DFT results

Calculations on a Si atom (bonded to 3 O at 1.62 to 1.64 Å and 1 Si at 2.42 Å; 1.2 Å from the defect's centre; 3.2 Å into the amorphous SiO2 from the interface) at an O vacancy (charge 0; 2.6 Å into the amorphous SiO2 from the interface) in a stack of SiO2 on Si(001) under 1.5% biaxial tension with r²SCAN ΔSCF on HSE06 geometries (remark: atoms' shifts narrowly missed their lab check; one small model of the interface; the frozen core made Si's shifts 12% too large in test molecules) yield a Si 2p chemical shift relative to the same atom in the absence of the defect of -0.80 eV.
Calculations on a Si atom (bonded to 4 C at 1.88 to 1.94 Å; 2.1 Å from the defect's centre; 3.1 Å into the 4H-SiC from the interface at the Si face (0001) of 4H-SiC) at interstitial H (charge +1; 4.5 Å into the 4H-SiC from the interface at the Si face (0001) of 4H-SiC) in a stack of nitrided SiO2 on the (0001) and (000-1) faces of 4H-SiC with HSE06 ΔSCF (remark: atoms' shifts narrowly missed their lab check; one small model of the interface; the frozen core made Si's shifts 12% too large in test molecules) yield a Si 2p chemical shift relative to the same atom in the absence of the defect of 0.64 eV.